First-principles data

Q: What does PET-OMAD-S (machine-learned potential) give for BeMg3SeTe3 (Pmm2, No. 25)?
A: The compression modulus is 42 GPa.

Q: What does HSEsol give for Ti4AuInN2 (P-6m2)?
A: The density of states within about 0.2 eV of the Fermi energy is 0.386 states/eV per atom.

Task: estimate the PBEsol result for CoCu4Sn (F-43m) (remark: not the ground state).
Answer: compression modulus 144 GPa

Q: What does r2SCAN give for InCdGaF6 (P312) (+2.4% biaxial strain in the (0001) plane)?
A: The total energy per atom referenced to zero strain is 5.334 meV atom⁻¹ and the mean in-plane stress σ_∥ (positive = tensile) is 2.133 GPa.

Q: What does HSE06 give for Al3CuNi2 (Cmmm, No. 65) (at p = 5 GPa)?
A: The V/N is 11.8 Å³ per atom.

Task: estimate the HSE06 result for Ag2ZrSr (P4/mmm, No. 123).
Answer: V/N 24.6 Å³ per atom

Task: estimate the PBEsol result for Sc3MgO (Pm-3m, No. 221).
Answer: compression modulus 91 GPa

Task: estimate the r2SCAN result for Al4GaP5 (I-4m2, No. 119).
Answer: v_t (polycrystal) 4.437 km/s and Debye temperature from elastic constants 536.6 K